DFT results

- H4MnO2Br2 (C2/m), uniaxial strain ∥ [010]: +1%: DFT (r2SCAN) (remark: not the ground state) longest distance from O to its first shell of neighbours 0.976 Å, mean transverse strain -0.256 %